Simulation summary

G0W0@HSE06 gives MnTiO3 (space group R3c) (start: HSE06) a QP energy gap Eg from HSE06-based G0W0 of 3.93 eV, a minimum spin-conserving direct band gap (HSE06+G0W0) of 3.94 eV, a spin splitting of the conduction band edge (HSE06+G0W0) of 0.00 eV and an energy separation between spin-up and spin-down valence band maxima from one-shot GW on HSE06 of 0.00 eV.